Calculated properties

compound & system & method & remark & Arrhenius activation energy for desorption of the gaseous product at 250 °C [eV] & decadic logarithm of the rate constant for release of the gaseous product from the surface in s⁻¹ at 250 °C \\
\hline
amorphous HfO2 with 6.7 OH per nm² & reaction C2H3O2* + H2O → AcOH + OH* at a full inhibitor layer of acetic acid (bound by AcOH + OH* → C2H3O2* + H2O; 6.7 per nm²), 1.19 nm² cell, gas at 10 Pa & transition-state theory on ωB97M-V//r²SCAN+rVV10 & r2SCAN+rVV10 missed its lab check on layers' densities and losses; one patch of a glass that a learned potential made; with estimated vibrations & 0.68 & 10.5 \\
amorphous Si3N4, surface groups: 4.3 NH2/nm² + 4.3 NH/nm² & reaction N-H* + Rh(acac)3 → N-Rh(acac)2* + Hacac (Rh(acac)3 = tris(acetylacetonato)rhodium), surface cell area 2.33 nm², p = 10 Pa & transition-state theory on optB88-vdW//r²SCAN+rVV10 & not checked against measurements; its edge-sharing tetrahedra may be unusually reactive; one patch of a glass that a learned potential made; the slab has a lower form & 1.17 & 8.1 \\
a-SiO2 (4.1 OH/nm²) bearing O-Mo(PhEt)(PhEt·H)* formed by O-H* + Mo(PhEt)2 → O-Mo(PhEt)(PhEt·H)* & reaction Mo(PhEt)(PhEt·H)* + H2 → MoH(PhEt)(PhEt·H)* + H* (with that H on an atom that held the fragment, and then MoC16H22 leaves to the gas), surface cell area 1.45 nm², p = 10 Pa & transition-state theory on rev-vdW-DF2//r²SCAN+rVV10 & not checked against measurements; one patch of a glass that a learned potential made; the precursor's own reaction is doubtful; the slab has a lower form & 1.17 & 8.6 \\